trigonal InAl₂PSb₂ (P3m1) was studied in DFT-r2SCAN, where its cell parameter a equals 4.281 Å and its lattice constant c equals 10.61 Å.